DFT results

With DFT (PBEsol), we obtain for cubic perovskite barium titanium oxide a mean electronic relative permittivity of 6.764, a long-wavelength refractive index (mean over directions) of 2.601 and a birefringence (extraordinary less ordinary index) of 0.000. In the lab, BaTiO3 (Pm-3m) shows a refractive index of 2.4 (cubic perovskite, single crystal). In the lab, BaTiO3 (P4mm) shows an electronic permittivity of 5.8 (square of refractive index). In the lab, BaTiO3 (tetragonal, P4mm) shows a size of the birefringence of 0.072 (single crystal, at 546.1 nm).
With DFT (PBEsol), we obtain for K2Cd2SSe2 in C2/m (remark: doubtful) a mean electronic relative permittivity of 5.366 and a long-wavelength refractive index (mean over directions) of 2.317.